Calculated properties

r2SCAN+rVV10 gives In3GaBi4 (space group P-43m) a formation energy per atom of 0.06 eV per atom.
r2SCAN meta-GGA gives rhombohedral Hf3Sn2N2 (space group R-3m) a formation energy per atom of -1.10 eV per atom.
r2SCAN+rVV10 predicts that tetragonal HgAu2SiTe4 (space group I-42m) has a formation energy per atom of -0.03 eV per atom.
MS2 predicts that Y2NiZn (space group Amm2) has a formation energy per atom of -0.31 eV per atom.
In the lab, Ag2O3 (Fdd2) shows a formation enthalpy of 33.9 kJ/mol (298 K). r2SCAN+rVV10 gives orthorhombic disilver trioxide (space group Fdd2) a formation energy per atom of -0.09 eV per atom.
r2SCAN meta-GGA predicts that orthorhombic Sc3BO6 (space group Pnma) has a formation energy per atom of -3.53 eV per atom.
r2SCAN+rVV10 gives CaCO3·H2O (space group Cmcm) a formation energy per atom of -1.90 eV per atom.
r2SCANh predicts that La8Ti7IrNb7MoO48 (space group P1) has a formation energy per atom of -3.27 eV per atom.
r2SCAN+rVV10 gives monoclinic Tl2PbZrS4 (space group C2/c) a formation energy per atom of -1.07 eV per atom.
r2SCAN meta-GGA gives Hf2Zr5B4N4 (space group R3m) (no spin) a formation energy per atom of -1.47 eV per atom.
r2SCAN meta-GGA gives rhombohedral HfV3O6 (space group R3) a formation energy per atom of -2.89 eV per atom.
r2SCAN+rVV10 predicts that cubic Ba2PtZrO6 (space group Fm-3m) has a formation energy per atom of -2.76 eV per atom.